Computed values

[r²SCAN+rVV10] K2Ce2InS6 (C2/m): minimum In–S interatomic distance = 2.62 angstrom, minimum Ce–S interatomic distance = 2.77 angstrom, minimum K–S interatomic distance = 3.18 angstrom
[r2SCAN] LaCu6Au6 (Immm): average QTAIM charge of La = 1.73 e, average QTAIM charge of Cu = 0.19 e, average QTAIM charge of Au = -0.47 e